Calculated properties

## porous carbon-doped oxide (SiCOH) with a methyl-to-silicon ratio of 2:3 (Si₂₇C₁₈O₄₅H₅₄ supercell), reaction Si-CH3 + CH3OH → Si-OCH3 + CH4 of one molecule with one Si-CH3 bond, scission of a representative 1.83 Å bond, with 3 O and 1 C around the attacked silicon and 3 H and 1 Si around the leaving carbon, whose other bonds lie 110°, 110° and 112° from it
transition-state theory on r2SCAN+rVV10 results
remark: not checked against measurements; the glass is a bond-switching model; no tunnelling or back reaction
log10 of the prefactor in s⁻¹ (including the zero-point term, 25 °C): 13.5
log10 of the rate constant in s⁻¹ (once the molecule is beside the bond, 400 °C): -3.4
log10 of the rate per bond in s⁻¹ (in equilibrium with the gas at 1 bar, 400 °C): -6.8
log10 of the prefactor in s⁻¹ (including the zero-point term, 400 °C): 12.3
log10 of the rate constant in s⁻¹ (once the molecule is beside the bond, 900 °C): 2.9
log10 of the rate per bond in s⁻¹ (in equilibrium with the gas at 1 bar, 900 °C): -1.6

## O-atom transfer RuCl₂(CO)₂(g) + N₂O(g) → RuOCl₂(CO)₂(g) + N₂(g)
PBE0-D3(BJ)//ωB97X-D3(BJ) results
remark: the same calculation in ωB97M-V missed its lab check on activation energies; a far lower saddle may exist
activation enthalpy at 298 K (from separated reactants, singlet path): 106.6 kJ/mol

## RP Sr₅Zr₄O₁₃, Cmc21 symmetry, no applied stress, a ≤ b in the frame of the ideal RP cell
GGA-PBEsol results
remark: the same calculation in PBEsol on the r2SCAN+rVV10 structure missed its lab check
optical permittivity along a: 4.51
optical permittivity along b: 4.51
optical permittivity along c: 4.46

## the reaction Mo(NH3)P(PF3)4* → Mo(NH3)(PF3)4* + P* on Mo/N-terminated β-Mo2N(001)
RPBE//rev-vdW-DF2 results
activation barrier from the adsorbed reactant: 0.89 eV